Within PBEsol, YScAl4 (F-43m) is found to have a bulk modulus K of 88 GPa.